DFT results

process e⁻ + Ir(CO)(NO) → Ir(CO)⁻ + NO (DEA, gas phase) by B2GP-PLYP-D3(BJ)//ωB97X-D3(BJ) (remark: not checked against measurements) => 0 K thermochemical threshold energy 1.53 eV
the gas-phase dissociative electron attachment e⁻ + Ni(MeCp)F → NiF⁻ + MeCp by r2SCAN-D4//ωB97X-D3(BJ) (remark: not checked against measurements; a ground state's spin is unsure) => 0 K thermochemical threshold energy 2.20 eV
gas-phase ion-pair formation e⁻ + Hf(NH2)2(NMe2) → Hf(NH2)2⁺ + NMe2⁻ + e⁻ by B2GP-PLYP-D3(BJ)//ωB97X-D3(BJ) (remark: not checked against measurements) => 0 K thermochemical threshold energy 9.66 eV
the gas-phase dissociative ionization e⁻ + HOBr → OH + Br⁺ + 2 e⁻ by r2SCAN-D4//ωB97X-D3(BJ) (remark: not checked against measurements) => 0 K thermochemical threshold energy 13.86 eV
gas-phase dissociative electron attachment e⁻ + WO2(OEt)2 → WO2(OEt) + OEt⁻ by ωB97M-V//ωB97X-D3(BJ) (remark: not checked against measurements) => 0 K thermochemical threshold energy 2.98 eV
the gas-phase dissociative ionization e⁻ + TaF4Cl → TaF3Cl + F⁺ + 2 e⁻ by PBE0-D3(BJ)//ωB97X-D3(BJ) (remark: not checked against measurements) => 0 K thermochemical threshold energy 23.20 eV
gas-phase dissociative electron attachment e⁻ + GeH3(iPr) → GeH3 + iPr⁻ by r2SCAN-D4//ωB97X-D3(BJ) (remark: not checked against measurements) => 0 K thermochemical threshold energy 3.14 eV
gas-phase dissociative electron attachment e⁻ + Si(NH2)(NMe2)3 → Si(NH2)(NMe2)2 + NMe2⁻ by PBE0-D3(BJ)//ωB97X-D3(BJ) (remark: not checked against measurements) => 0 K thermochemical threshold energy 3.60 eV
gas-phase EI fragmentation GeF$_{2}$ + e⁻ → [GeF]⁺ + F + 2e⁻ by PBE0-D3(BJ)//ωB97X-D3(BJ) (remark: not checked against measurements) => 0 K thermochemical threshold energy 13.07 eV
gas-phase EI fragmentation GaF$_{2}$ + e⁻ → [GaF]⁺ + F + 2e⁻ by ωB97M-V//ωB97X-D3(BJ) (remark: not checked against measurements) => 0 K thermochemical threshold energy 13.44 eV
process GeHBr$_{2}$(g) + e⁻ → GeBr$_{2}$(g) + H⁺(g) + 2e⁻ by B2GP-PLYP-D3(BJ)//ωB97X-D3(BJ) (remark: not checked against measurements) => 0 K thermochemical threshold energy 14.87 eV
the gas-phase dissociative electron attachment e⁻ + NbEtCl4 → NbEtCl3 + Cl⁻ by r2SCAN-D4//ωB97X-D3(BJ) (remark: not checked against measurements) => 0 K thermochemical threshold energy -0.20 eV